When Ni2PtAl (P4/mmm) is calculated with r2SCAN meta-GGA, the formation energy is -0.59 eV/atom. We ran r2SCAN+rVV10 on GaSnSe (R-3m) and found that its bulk modulus is 28 GPa. When BaCuGe (P-6m2) is calculated with r2SCAN meta-GGA, the daylight through a 10 nm film is 52 %, the width of hyperbolic range is 0.38 eV and the mean interband ε2 from 800 to 2500 nm is 20. We ran r2SCAN meta-GGA on LiMg3Ag (Cmcm) and found that its calculated band gap is 0.00 eV. We ran HSE06 hybrid DFT on C17H18N4S (P-1) and found that its calculated least direct gap is 3.27 eV and its calculated band gap with spin-orbit coupling is 3.22 eV. We ran r2SCAN meta-GGA on Cu2CdSnTe3Se (Cm) and found that its r2SCAN gap without the coupling is 0.12 eV. When double perovskite NaLa2TaO6 is calculated with r2SCAN meta-GGA, the distance to the next valence band is 0.00 eV. We ran r2SCAN meta-GGA on SrZrF6 (R-3m) and found that its distance to the next valence band is 0.46 eV.